DFT results

Crystal  Space group  Method  Result
CaGeF6  R-3  DFT (r2SCAN)  C33 51.07 GPa; C44 34.79 GPa; Poisson's ratio (Voigt–Reuss–Hill average) -0.001; polycrystalline P-wave velocity 3.295 km/s; S-wave velocity of the polycrystalline material 2.331 km/s; Debye temperature (elastic) 309.8 K
tetragonal ZrTaV<sub>2</sub>Ge<sub>2</sub>  P4mm  DFT (PBEsol)  C33 351.8 GPa; C44 84.93 GPa; Drude plasma energy ħω_p averaged over directions 3.626 eV; intraband plasma frequency ω<sub>p</sub> (E ∥ ab) 3.953 eV; unscreened plasma frequency along c 2.861 eV; orientation-averaged ρλ product 16.05 10⁻¹⁶ Ω m²
rhombohedral CdGaBiTe  R3m  DFT (PBEsol)  C33 78.69 GPa; C44 15.57 GPa; Poisson's ratio (Voigt–Reuss–Hill average) 0.311; polycrystalline P-wave velocity 3.143 km/s; S-wave velocity of the polycrystalline material 1.645 km/s; Debye temperature (elastic) 170.9 K
hexagonal ordered Sn<sub>0.25</sub>Si<sub>0.75</sub>  P-6m2  DFT (PBEsol)  C33 167.4 GPa; C44 36.09 GPa; Poisson's ratio (Voigt–Reuss–Hill average) 0.273; Vickers hardness (empirical model) 5.939 GPa; polycrystalline P-wave velocity 5.893 km/s; S-wave velocity of the polycrystalline material 3.292 km/s
LaInAl2N4  I-4  DFT (r2SCAN)  C33 125.8 GPa; C44 91.09 GPa; Poisson's ratio (Voigt–Reuss–Hill average) 0.344; polycrystalline P-wave velocity 6.077 km/s; S-wave velocity of the polycrystalline material 2.964 km/s; Debye temperature (elastic) 413.5 K
trigonal W<sub>2</sub>MoSiC<sub>4</sub>  P3m1  DFT (PBEsol)  C33 464.2 GPa; C44 35.10 GPa; Poisson's ratio (Voigt–Reuss–Hill average) 0.390; polycrystalline P-wave velocity 5.872 km/s; S-wave velocity of the polycrystalline material 2.493 km/s; Debye temperature (elastic) 366.9 K
tetragonal VTaRh<sub>6</sub>  P4/mmm  DFT (PBEsol)  C33 453.5 GPa; C44 211.5 GPa; Poisson's ratio (Voigt–Reuss–Hill average) 0.253; polycrystalline P-wave velocity 6.360 km/s; S-wave velocity of the polycrystalline material 3.656 km/s; Debye temperature (elastic) 504.6 K
CaZnGa2Al  I-4m2  BEEF-vdW  C33 133.0 GPa; C44 43.50 GPa; Poisson's ratio (Voigt–Reuss–Hill average) 0.199; polycrystalline P-wave velocity 4.950 km/s; S-wave velocity of the polycrystalline material 3.036 km/s; Debye temperature (elastic) 367.5 K
hexagonal HfSe  P-6m2  DFT (r2SCAN)  C33 257.6 GPa; C44 131.2 GPa; Poisson's ratio (Voigt–Reuss–Hill average) 0.248; polycrystalline P-wave velocity 4.756 km/s; S-wave velocity of the polycrystalline material 2.753 km/s; Debye temperature (elastic) 339.6 K
hexagonal NbCoGe  P6<sub>3</sub>mc  DFT (PBEsol)  C33 250.3 GPa; C44 106.8 GPa; Poisson's ratio (Voigt–Reuss–Hill average) 0.279; polycrystalline P-wave velocity 6.064 km/s; S-wave velocity of the polycrystalline material 3.357 km/s; Debye temperature (elastic) 459.8 K
rhombohedral Ti<sub>2</sub>PtAl<sub>3</sub>  R-3m  hybrid DFT (HSE06)  C33 331.6 GPa; C44 105.9 GPa; Poisson's ratio (Voigt–Reuss–Hill average) 0.223; polycrystalline P-wave velocity 6.601 km/s; S-wave velocity of the polycrystalline material 3.941 km/s; Debye temperature (elastic) 520.8 K
trigonal Cd<sub>2</sub>ZnF<sub>6</sub>  P-3m1  DFT (PBEsol)  C33 197.9 GPa; C44 26.20 GPa; Poisson's ratio (Voigt–Reuss–Hill average) 0.399; polycrystalline P-wave velocity 4.676 km/s; S-wave velocity of the polycrystalline material 1.920 km/s; Debye temperature (elastic) 286.9 K
tetragonal CaNiAgSi<sub>2</sub>  I-4m2  hybrid DFT (HSE06)  C33 167.3 GPa; C44 49.62 GPa; Poisson's ratio (Voigt–Reuss–Hill average) 0.307; polycrystalline P-wave velocity 5.542 km/s; S-wave velocity of the polycrystalline material 2.922 km/s; Debye temperature (elastic) 377.3 K
CsKOsO4  I-4  DFT (PBEsol)  C33 20.01 GPa; C44 2.54 GPa; Poisson's ratio (Voigt–Reuss–Hill average) 0.383; polycrystalline P-wave velocity 2.294 km/s; S-wave velocity of the polycrystalline material 0.999 km/s; Debye temperature (elastic) 114.6 K
trigonal SrRuIrSe<sub>6</sub>  P312  hybrid DFT (HSE06)  C33 122.8 GPa; C44 48.22 GPa; Poisson's ratio (Voigt–Reuss–Hill average) 0.290; polycrystalline P-wave velocity 4.508 km/s; S-wave velocity of the polycrystalline material 2.452 km/s; Debye temperature (elastic) 288.2 K
tetragonal Nb<sub>4</sub>Ir  I4/m  DFT (PBEsol)  C33 318.9 GPa; C44 71.98 GPa; Poisson's ratio (Voigt–Reuss–Hill average) 0.335; polycrystalline P-wave velocity 5.422 km/s; S-wave velocity of the polycrystalline material 2.699 km/s; Debye temperature (elastic) 352.5 K